With PBEsol, we obtain for the (10-10) rhombohedral Sc4Pd2CuIn surface (space group R-3m) (6.8 Å thick film) an electronic density of states near the Fermi level (within about 0.2 eV) of 0.775 states/eV per atom.

Calculations on the (100) tetragonal TiRhPtZn surface (space group I-4m2) (4.0 Å thick film) with vdW-DF2 yield an electronic density of states near the Fermi level (within about 0.2 eV) of 0.717 states/eV per atom.

Calculations on the (110) surface of Mg3PtAu2 (space group P4/mmm) (6.7 Å film) with PBEsol yield an electronic density of states near the Fermi level (within about 0.2 eV) of 0.329 states/eV per atom.

Calculations on a (100)-oriented film of CaZn2GaAl (approximately 10 Å in thickness, {100}-oriented in the parent tetragonal frame, cadmium in place of the outermost aluminum) with r2SCAN yield an electronic density of states near the Fermi level (within about 0.2 eV) of 0.475 states/eV per atom.